Calculated properties

DFT-PBEsol run on AuCu2Cl3 (P3m1, no. 156) finished: lattice constant a = 3.636 Å, lattice constant c = 20.75 Å, density = 6.015 g/cm³, mean distance to the nearest neighbour = 2.247 Å
DFT (r2SCAN) run on ScInGa2O6 (P-3m1, no. 164) finished: lattice constant a = 3.305 Å, lattice constant c = 11.89 Å, density = 5.835 g/cm³, mean distance to the nearest neighbour = 1.977 Å
PBE+U run on Li2VMo2O8 (P1, no. 1) finished: lattice constant a = 5.035 Å, lattice constant b = 5.631 Å, lattice constant c = 5.859 Å
DFT-PBEsol run on Hf3NbN4 (C2/m, no. 12) finished: lattice constant a = 10.45 Å, lattice constant b = 3.153 Å, lattice constant c = 5.517 Å, density = 12.72 g/cm³, mean distance to the nearest neighbour = 2.213 Å, β of the conventional cell = 100.4 °
DFT-PBEsol run on NiCu (P-6m2, no. 187) finished: lattice constant a = 2.467 Å, lattice constant c = 4.097 Å, density = 9.402 g/cm³, mean distance to the nearest neighbour = 2.467 Å
DFT-PBE run on HfZr2TiO8 (I-42m), +0.8% uniaxial strain along [001] finished: lattice constant a = 5.058 Å, lattice constant c = 10.62 Å, density = 6.562 g/cm³, mean distance to the nearest neighbour = 1.987 Å, shortest distance from Ti to its first shell of neighbours = 1.860 Å, longest distance from Ti to its first shell of neighbours = 1.860 Å
DFT-PBEsol run on ZnWO3 (R-3c), +1% uniaxial strain along [11-20] finished: lattice constant a = 5.422 Å, lattice constant c = 12.31 Å, density = 9.389 g/cm³, mean distance to the nearest neighbour = 2.005 Å, shortest distance from Zn to its first shell of neighbours = 2.006 Å, longest distance from Zn to its first shell of neighbours = 2.013 Å
DFT (r2SCAN) run on InGa3As4 (Amm2, no. 38), +1.5% biaxial strain in the (001) plane finished: lattice constant a = 4.148 Å, lattice constant b = 8.300 Å, lattice constant c = 11.41 Å, density = 5.273 g/cm³, mean distance to the nearest neighbour = 2.489 Å, shortest distance from As to its first shell of neighbours = 2.452 Å
DFT-PBEsol run on delta′-niobium mononitride (P63/mmc, no. 194) finished: lattice constant a = 2.957 Å, lattice constant c = 5.506 Å, density = 8.515 g/cm³, mean distance to the nearest neighbour = 2.193 Å, shortest distance from N to its first shell of neighbours = 2.193 Å, longest distance from N to its first shell of neighbours = 2.193 Å; vs expt.: a = 2.968, c = 5.548 Å (hexagonal); NbN (cubic, Fm-3m): density 8.47 g/cm³ (298 K)
DFT-PBE run on SrMgVO4 (I4mm, no. 107), at 5 GPa finished: lattice constant a = 3.717 Å, lattice constant c = 11.95 Å, density = 4.566 g/cm³, mean distance to the nearest neighbour = 1.957 Å, shortest distance from O to its first shell of neighbours = 1.845 Å, longest distance from O to its first shell of neighbours = 2.006 Å
DFT-PBE run on ZrTi2Zn2Sn2 (Fmmm), -2% biaxial strain in the (010) plane finished: lattice constant a = 5.485 Å, lattice constant b = 9.673 Å, lattice constant c = 9.584 Å, density = 7.252 g/cm³, mean distance to the nearest neighbour = 2.716 Å, shortest distance from Ti to its first shell of neighbours = 2.742 Å
DFT-PBE run on BaCaZr2O6 (P4/mmm), at 12 GPa finished: lattice constant a = 4.093 Å, lattice constant c = 8.180 Å, density = 5.524 g/cm³, mean distance to the nearest neighbour = 2.200 Å, shortest distance from O to its first shell of neighbours = 2.002 Å, longest distance from O to its first shell of neighbours = 2.088 Å
rev-vdW-DF2 run on TiPtSe4 (P-3m1, no. 164), -1% biaxial strain in the (0001) plane finished: lattice constant a = 3.622 Å, lattice constant c = 11.26 Å, density = 7.251 g/cm³, mean distance to the nearest neighbour = 2.542 Å, shortest distance from Se to its first shell of neighbours = 2.506 Å, longest distance from Se to its first shell of neighbours = 2.578 Å
DFT-PBE run on cubic calcium fluoride finished: lattice constant a = 5.516 Å, density = 3.090 g/cm³, mean distance to the nearest neighbour = 2.388 Å, shortest distance from Ca to its first shell of neighbours = 2.388 Å, longest distance from Ca to its first shell of neighbours = 2.388 Å; vs expt.: a = 5.46 Å (fluorite, 298 K), density 3.181 g/cm³ (fcc)
DFT (r2SCAN) run on Ta2Nb2CN3 (I4/mmm), -1.5% biaxial strain in the (001) plane finished: lattice constant a = 4.355 Å, lattice constant c = 8.923 Å, density = 11.81 g/cm³, mean distance to the nearest neighbour = 2.174 Å, shortest distance from Nb to its first shell of neighbours = 2.168 Å, longest distance from Nb to its first shell of neighbours = 2.293 Å
DFT-PBEsol run on zinc zirconate (R3c, no. 161) finished: lattice constant a = 5.289 Å, lattice constant c = 14.34 Å, density = 5.870 g/cm³, mean distance to the nearest neighbour = 2.008 Å
PBE+U run on Bi2SbNi3O9 (C2/m) finished: lattice constant a = 17.52 Å, lattice constant b = 7.996 Å, lattice constant c = 5.685 Å, β of the conventional cell = 107.4 °
DFT-PBEsol run on K2Li2AsBr (R3m, no. 160) finished: lattice constant a = 5.080 Å, lattice constant c = 26.26 Å, density = 2.096 g/cm³, mean distance to the nearest neighbour = 2.874 Å, shortest distance from Br to its first shell of neighbours = 3.174 Å, longest distance from Br to its first shell of neighbours = 3.347 Å
DFT (r2SCAN) run on Ag6InSn (Pmm2, no. 25), +0.5% biaxial strain in the (100) plane finished: lattice constant a = 3.004 Å, lattice constant b = 9.540 Å, lattice constant c = 5.381 Å, density = 9.482 g/cm³, mean distance to the nearest neighbour = 2.908 Å, shortest distance from Ag to its first shell of neighbours = 2.865 Å
PBE+D3(BJ) run on In2GaSe3 (C2/m), -1.5% biaxial strain in the (001) plane finished: lattice constant a = 11.25 Å, lattice constant b = 3.953 Å, lattice constant c = 14.34 Å, density = 5.959 g/cm³, mean distance to the nearest neighbour = 2.579 Å, shortest distance from In to its first shell of neighbours = 2.656 Å
DFT-PBEsol run on Zr3TiO8 (P-4m2, no. 115), at 6 GPa finished: lattice constant a = 3.510 Å, lattice constant c = 10.17 Å, density = 5.958 g/cm³, mean distance to the nearest neighbour = 2.027 Å, shortest distance from O to its first shell of neighbours = 1.983 Å, longest distance from O to its first shell of neighbours = 2.047 Å
DFT (r2SCAN) run on WMoGeSi3 (P4mm, no. 99), +2% biaxial strain in the (001) plane finished: lattice constant a = 3.302 Å, lattice constant c = 7.857 Å, density = 8.464 g/cm³, mean distance to the nearest neighbour = 2.574 Å, shortest distance from Si to its first shell of neighbours = 2.539 Å, longest distance from Si to its first shell of neighbours = 2.738 Å
PBE+U run on In3MnNi2O9 (Cmcm, no. 63) finished: lattice constant a = 10.11 Å, lattice constant b = 5.925 Å, lattice constant c = 12.02 Å
PBE+D3(BJ) run on AlB3N3P (P3m1, no. 156) finished: lattice constant a = 2.568 Å, lattice constant c = 11.56 Å, density = 3.329 g/cm³, mean distance to the nearest neighbour = 1.675 Å
DFT-PBEsol run on LaYCo4Au4As4 (Pm, no. 6) finished: lattice constant a = 7.502 Å, lattice constant b = 3.754 Å, lattice constant c = 8.368 Å, density = 10.99 g/cm³, mean distance to the nearest neighbour = 2.496 Å, β of the conventional cell = 96.03 °
DFT-PBE run on HfNbO4 (P-4m2, no. 115), at 1.5 GPa finished: lattice constant a = 3.571 Å, lattice constant c = 5.123 Å, density = 8.524 g/cm³, mean distance to the nearest neighbour = 2.051 Å, shortest distance from Hf to its first shell of neighbours = 2.061 Å, longest distance from Hf to its first shell of neighbours = 2.061 Å
DFT-PBE run on ZnCdHfGeO6 (R3, no. 146), +0.75% biaxial strain in the (0001) plane finished: lattice constant a = 5.384 Å, lattice constant c = 13.73 Å, density = 7.585 g/cm³, mean distance to the nearest neighbour = 1.992 Å, shortest distance from O to its first shell of neighbours = 1.932 Å, longest distance from O to its first shell of neighbours = 2.188 Å
DFT (r2SCAN) run on AgCu2Al3 (P2/m, no. 10) finished: lattice constant a = 4.491 Å, lattice constant b = 2.821 Å, lattice constant c = 6.755 Å, density = 6.130 g/cm³, mean distance to the nearest neighbour = 2.610 Å, β of the conventional cell = 90.16 °
DFT-PBEsol run on CaCu5-type LaCo5 (P6/mmm, no. 191), -1.5% uniaxial strain along [1-100] finished: lattice constant a = 4.882 Å, lattice constant c = 3.938 Å, density = 8.756 g/cm³, mean distance to the nearest neighbour = 2.485 Å, shortest distance from Co to its first shell of neighbours = 2.398 Å, longest distance from Co to its first shell of neighbours = 2.484 Å; vs expt.: unstrained LaCo5 (CaCu5 type, P6/mmm): a = 5.1, c = 3.968 Å; unstrained LaCo5 (P6/mmm): density 8.03 g/cm³ (approximate)
DFT-PBE run on CdZnO2 (P3m1, no. 156), +1.5% biaxial strain in the (0001) plane finished: lattice constant a = 3.482 Å, lattice constant c = 5.597 Å, density = 5.929 g/cm³, mean distance to the nearest neighbour = 2.052 Å, shortest distance from Zn to its first shell of neighbours = 1.973 Å, longest distance from Zn to its first shell of neighbours = 2.083 Å
DFT-PBEsol run on Hg2SSe (P3m1, no. 156), -1% uniaxial strain along [0001] finished: lattice constant a = 4.266 Å, lattice constant c = 6.893 Å, density = 7.831 g/cm³, mean distance to the nearest neighbour = 2.576 Å, shortest distance from Se to its first shell of neighbours = 2.635 Å, longest distance from Se to its first shell of neighbours = 2.666 Å
PBE+U run on Ca3MnRhO6 (C2/c, no. 15) finished: lattice constant a = 9.144 Å, lattice constant b = 9.227 Å, lattice constant c = 6.433 Å, β of the conventional cell = 91.50 °